When a sheet of GaN is calculated with HSE06, the calculated energy gap is 3.6 eV.
When Al2NP (space group R3m, No. 160) is calculated with MACE-MPA-0 (machine-learned potential), the heat of formation is -0.8 eV atom⁻¹.
When Sc2GaAlO6 (space group Cm, No. 8) (under uniaxial strain of +1.5% in the [100] direction) is calculated with GGA-PBEsol, the a is 11.94 Å, the lattice parameter b is 3.050 Å, the c lattice constant is 6.335 Å, the D_calc is 4.263 g/cc, the average nearest-neighbor distance is 1.925 Å and the shortest bond length from Al to its first coordination sphere is 1.913 Å.
When Si8Ge3C3Sn2 (space group P3m1, No. 156) (under uniaxial strain of -1% in the [0001] direction) is calculated with GGA-PBE, the ⟨ε_⊥⟩ is 0.261 %.
We ran GFN1-xTB (tight binding) on CSi7 (space group Amm2, No. 38) and found that its volume is 19 Å^3/atom.
When Be2Ta (space group Fd-3m, No. 227) (9 GPa) is calculated with r²SCAN, the volume is 11 Å^3/atom.
We ran GGA-PBE on GeO2 (germanium(IV) oxide) (space group C2/c, No. 15) and found that its calculated E_g (direct) is 3.400 eV. Experiment gives GeO2 (rutile, P42/mnm) a band gap of 4.6 eV.
We ran GGA-PBE on MnCoPd3Pt3 (space group Pmm2, No. 25) (shear strain of +4.5% between the [010] and [100] directions) and found that its average nearest-neighbor distance is 2.692 Å, its shortest bond length from Pd to its first coordination sphere is 2.692 Å and its longest Pd bond length in the first coordination shell is 2.816 Å.
When Ga3AsSb2 (space group I-4m2, No. 119) is calculated with LDA (remark: doubtful), the elastic stiffness coefficient c44 is 41.70 GPa, the Hill-averaged Poisson ratio is 0.270, the hardness (Vickers, empirical estimate) is 4.912 GPa, the longitudinal wave velocity of the polycrystalline aggregate is 4.276 km s⁻¹, the transverse wave speed c_T in a polycrystalline solid is 2.400 km s⁻¹ and the elastic-constant Debye temperature T_D is 268.9 K.
When GaSc4Al2N7 (space group I4mm, No. 107) (+2.25% (110) biaxial strain) is calculated with GGA-PBE, the CBM effective mass is 0.25 m_0.
We ran revPBE on a sheet of NbS2 (niobium(IV) sulfide) and found that its DOS within ~0.2 eV of E_F is 0.907 states/eV per atom.
We ran GGA-PBE on Ni3SO6 (space group R3, No. 146) (ferromagnetic order) and found that its maximum local spin moment is 1.579 Bohr magnetons.
When YAl3N4 (space group C2/m, No. 12) (using the YSc3N4 cell parameters) is calculated with GGA-PBE, the hole effective mass m_h* harmonically averaged over directions is 0.322 m_0.
When a sheet of HfZrSe2Te2 is calculated with GGA-PBE, the DOS within ~0.2 eV of E_F is 0.215 states/eV per atom.
We ran HSE06@PBE on Br2Cl3F3 (space group Cm, No. 8) (under biaxial strain of +2.25% in the (001) plane, other dimensions fixed) and found that its calculated E_g (direct) is 3.168 eV.
We ran GGA-PBE on Ta3CN2 (space group Amm2, No. 38) (under uniaxial strain of +0.8% in the [100] direction) (remark: doubtful: the average over energy may be far from the value at the Fermi level itself, and can even change the other way) and found that its DOS within ~0.2 eV of E_F is 0.224 states/eV per atom.